When the (11-20) surface of Mg3Y4Bi (space group R-3m) (5.3 Å film) is calculated with DFT (PBEsol), the density of states within about 0.2 eV of the Fermi level is 1.360 states/eV per atom.
We ran DFT (PBEsol) on the (10-10) surface of MgIr2 (space group P63/mmc) (8.9 Å film) and found that its density of states within about 0.2 eV of the Fermi level is 0.769 states/eV per atom.
When a (1 0 0)-oriented LaPt2ZnSi surface (space group No. 129) (4.2 Å slab) is calculated with vdW-DF2, the density of states within about 0.2 eV of the Fermi level is 0.583 states/eV per atom.
When a (1 1 0)-oriented SrCd2 surface (space group No. 74) (6.4 Å slab) is calculated with DFT (PBEsol), the density of states within about 0.2 eV of the Fermi level is 0.704 states/eV per atom.
When a (1 1 0)-oriented Ta2WCu surface (space group No. 123) (11.5 Å slab) is calculated with hybrid DFT (HSE06) (remark: doubtful), the density of states within about 0.2 eV of the Fermi level is 0.588 states/eV per atom.
When YPtZnAl2 (space group No. 107) is calculated with r²SCAN+SOC, the density of states within about 0.2 eV of the Fermi level is 0.456 states/eV per atom.
When NdCo2As2 (space group No. 139) is calculated with TASK, the density of states within about 0.2 eV of the Fermi level is 0.962 states/eV per atom, the spin polarisation near the Fermi level is 41.38 % and the largest spin moment on one atom is 3.138 μB.
We ran hybrid DFT (HSE06) on the (001) surface of CoPt (space group P4/nmm) (7.2 Å film) (remark: doubtful: the cells may be in different spin or electronic states, so their differences needn't come from the stated change) and found that its density of states within about 0.2 eV of the Fermi level is 0.334 states/eV per atom, its spin polarisation near the Fermi level is -24.07 % and its largest spin moment on one atom is 2.259 μB.
When a (0 0 1)-oriented CrCo4 surface (space group No. 87) (6.9 Å slab) is calculated with DFT (PBEsol) (remark: doubtful), the density of states within about 0.2 eV of the Fermi level is 1.451 states/eV per atom, the spin polarisation near the Fermi level is -42.07 % and the largest spin moment on one atom is 2.490 μB.
When a (0001)-oriented La3Co3Sb surface (space group No. 176) (6.4 Å slab) is calculated with DFT (PBEsol), the density of states within about 0.2 eV of the Fermi level is 0.736 states/eV per atom and the largest spin moment on one atom is 0.000 μB.
When a (1 1 0)-oriented Mn4CoAl5 surface (space group No. 123) (7.8 Å slab) is calculated with r²SCAN+rVV10, the density of states within about 0.2 eV of the Fermi level is 0.519 states/eV per atom and the largest spin moment on one atom is 3.827 μB.
We ran DFT (r2SCAN) on the (111) surface of L12 TiIr3 (space group Pm-3m) (8.9 Å film) and found that its density of states within about 0.2 eV of the Fermi level is 1.130 states/eV per atom.